## NbTaC2 (R-3m, no. 166), uniaxial strain ∥ [1-100]: -2.25%
PET-OMAD-S (machine-learned potential) results
strain energy: 5.619 meV atom⁻¹
uniaxial stress σ (positive in tension): -7.307 GPa

## PtCo2Fe3 (P4/mmm, no. 123), biaxial ε_∥ = -0.75%, (001) plane
DFT-PBEsol results
out-of-plane strain normal to (001): 1.172 %